Simulation summary

- MgZn<sub>3</sub>Se<sub>4</sub> [P-43m], arsenic at an interstitial site, atomically ordered alloy: HSE06 (remark: a lower state may be missing; the host's gap may be too narrow; this method missed its lab check) charge-state transition level (−/+) referenced to the VBM 1.76 eV, charge-state transition level (−/+) under the CBM 0.88 eV
- free-standing (001) slab of monoclinic (P21/c) ZrO<sub>2</sub> with 6 cation layers, 2×1 cell with bare faces: 1 Hf substituted for Zr, 54 Å² cell, dopant layer = 2nd cation layer from the surface: r2SCAN+rVV10 (remark: not checked against measurements) mean Δ bond vector, doped vs undoped, in cation layer 1 from the dopant-side face 0.01 Å, mean Δ bond vector, doped vs undoped, in cation layer 2 from the dopant-side face 0.01 Å, mean Δ bond vector, doped vs undoped, in cation layer 3 from the dopant-side face 0.01 Å, mean Δ bond vector, doped vs undoped, in cation layer 4 from the dopant-side face 0.00 Å, mean Δ bond vector, doped vs undoped, in cation layer 5 from the dopant-side face 0.00 Å, mean Δ bond vector, doped vs undoped, in cation layer 6 from the dopant-side face 0.00 Å
- Zn(C<sub>2</sub>H<sub>5</sub>)<sub>2</sub>(a) → Zn(C<sub>2</sub>H<sub>5</sub>)(a) + C<sub>2</sub>H<sub>5</sub>(a) on fluorine-precovered ruthenium (0001) at 11.8 F nm⁻², lateral cell area: 1.02 nm²: optB88-vdW//rev-vdW-DF2 (remark: the same calculation in rev-vdW-DF2 missed its lab check on clean surfaces' barriers; only an estimate, as no saddle converged; a reactant or product has no intact minimum) transition-state energy relative to the gas-phase reactant -2.11 eV
- alpha-gallium nitride, defect pair of aluminum on the gallium site and interstitial nitrogen, charge +2, C1 symmetry, local vibrational mode: the 6th highest of 8, mostly of atoms other than the defect's N and Al, in a phonon gap: r²SCAN (remark: its lab check passed, but had no case like this) Δω<sub>harm</sub> (¹⁴N → ¹⁵N, one N at 1.18 Å from the defect N) -12.4 cm-1
- F-doped rutile GeO<sub>2</sub> (P42/mnm) with 3.12% of the O sites substituted (2.2×10²¹ cm⁻³), neutral dopants in a periodic supercell, undoped r2SCAN lattice parameters, without SOC: LAK on r2SCAN geometries (remark: not checked against measurements) valence-band shift ΔE<sub>v</sub> relative to the undoped crystal, aligned at the host cores -0.090 eV, Bloch character retained by the valence band edge 97 %, fraction of the valence band edge state on fluorine 0.4 %, change in CBM energy due to doping, with the host atom cores as reference -0.184 eV, spectral weight retained by the conduction band edge 98 %, proportion of the CBM wavefunction residing on F 0.8 %
- Al(OH)<sub>2</sub>(H<sub>2</sub>O)-PH<sub>2</sub> (solvent: water), pre-attack state, target bond denoted by the dash: ωB97M-V/SMD//B3LYP-D4 WBI of the Al–P bond to the leaving group 0.81, IAO charge on the central Al atom 1.37 e, intrinsic atomic orbital (IAO) charge of the departing phosphorus -0.38 e, E<sub>HOMO</sub> -8.719 eV, E(LUMO) (may correspond to a diffuse state) 0.568 eV
- bare W(110), band of the W-C stretch of CH bonded to two C and W (mixed with the symmetric W-C stretch of CH bonded to two C and two W; C-C stretch of CH bonded to two C and W; the lower in wavenumber of 2 such; one mode per cell) at the reacting site after the step RuCp2 → Ru(C5H5)* + C5H5*, 1.1 nm² cell: PBEsol (remark: such values missed their lab check in r2SCAN+rVV10; the product may have lower forms) ν̃_harm 373 cm-1
- NbOI<sub>2</sub>-type NbOCl<sub>2</sub> monolayer, -1% in-plane biaxial strain, relaxed starting from a polar phase: LDA (remark: not checked against measurements; it has no polar well) E<sub>v</sub> vs. top-surface vacuum level -6.102 eV, CBM vs. vacuum (top surface) -5.501 eV
- homogeneous gas reaction SiH<sub>3</sub>N(CH<sub>3</sub>)<sub>2</sub> + SiHCl → CH<sub>3</sub>N(CH<sub>3</sub>)SiH<sub>2</sub>SiH<sub>2</sub>Cl (bond insertion): ωB97M-V//ωB97X-D3(BJ) (remark: this method missed its lab check on activation energies) enthalpy of the singlet transition state relative to the separated reactants at 298 K -23.9 kJ mol⁻¹
- NbAl<sub>3</sub> (niobium trialuminide) [I4/mmm], rhenium on the niobium site, rich limits from the elemental reference phases or the onset of spontaneous vacancy formation, neglecting secondary compound phases: PBEsol on r2SCAN geometries (remark: not checked against measurements) dissolution energy of Re from bulk Re (Nb-rich) 1.26 eV, dissolution energy of Re from bulk Re (Al-rich) -0.44 eV
- amorphous In-Ga oxide (In:Ga = 1:5), metal with a share of the trapped electrons at interstitial H (charge -1; with two electrons trapped on metals): r2SCAN ΔSCF (remark: not checked against measurements; a learned potential made the glass; some sites may ionize in a larger cell; most sites include a lasting rearrangement of the glass; most sites are probably less stable than at charge +1) dispersion (1 s.d.) of indium 3d core-level shifts among the 23 such sites occupied by indium 0.19 eV
- a-Ga-Zn-O (cation ratio Ga:Zn = 1:1), O atom (bonded to 4 Zn; 3.37 Å from the defect) at an O vacancy holding one H (charge +1; as H on metal; the missing O was bonded to 1 Ga and 3 Zn; nearest metals Zn at 1.9 Å, Zn at 1.9 Å, Ga at 2.0 Å, Zn at 2.4 Å and Zn at 3.7 Å): r²SCAN (remark: such values missed their lab check; a learned potential made the glass) ¹⁷O quadrupole coupling constant (C_Q) -2.61 MHz, electric field gradient asymmetry parameter 0.76
- gallium substituting for hafnium near the interface of amorphous HfO<sub>2</sub> on amorphous InGa<sub>3</sub>Zn<sub>2</sub>O<sub>8</sub>, 1.7 Å deep in the a-HfO<sub>2</sub> layer measured from interface 1, bonded to 5 O: HSE06 (remark: one site in one model; this method missed its lab check) E(0/-1) − E<sub>V</sub>, with E<sub>V</sub> of amorphous InGa<sub>3</sub>Zn<sub>2</sub>O<sub>8</sub> 1.05 eV, separation between the amorphous InGa<sub>3</sub>Zn<sub>2</sub>O<sub>8</sub> conduction-band edge and the 0/-1 trap level, E<sub>C</sub> − E<sub>t</sub> 1.81 eV, E(0/-1) − E<sub>V</sub>, with E<sub>V</sub> of amorphous HfO<sub>2</sub> 0.50 eV, separation between the amorphous HfO<sub>2</sub> conduction-band edge and the 0/-1 trap level, E<sub>C</sub> − E<sub>t</sub> 5.06 eV
- the aqueous cleavage of the Si-Ge bond of SiH2(OH)-Ge(SiH3)3 (a cluster model of SiGe) by F⁻, 3 further explicit waters, etchant at 1 mol/L, associative path: ωB97M-V/C-PCM//B3LYP-D4 (remark: this method missed its lab check; the change with temperature is unreliable; ωB97M-V's barriers for Ge and SiGe are far above those from measured etch rates) common logarithm of the transition-state theory (TST) rate per bond per second in 1 molar etchant at 80 °C 6.3
- a-InGaZnO<sub>4</sub> (cooling rate 3 K/ps), In atom (with a share of the trapped electrons; neighbours O at 2.12, 2.22, 2.27 and 2.33 Å; nearest metal In at 2.86 Å; 1.78 Å from the defect) at an O vacancy holding one H (charge -1; as H on metal; the missing O was bonded to 2 In and 1 Zn; nearest metals In at 1.8 Å, In at 1.9 Å, Zn at 2.2 Å, Ga at 3.3 Å and Zn at 3.5 Å): r²SCAN (remark: such values missed their lab check, which had only other elements; a learned potential made the glass; it may ionize in a larger cell; metals trap two of the electrons, and in HSE06 such forms are almost never as stable as charge +1) ¹¹⁵In quadrupole coupling C_Q (eQV_zz/h) -194 MHz, electric field gradient asymmetry parameter 0.64
- clausthalite (lead selenide), antimony on the lead site: DD-RSH-CAM shortest Sb–Se separation, defect charge +1 2.68 Å, distance of the Sb atom from the lattice site, charge +1 0.21 Å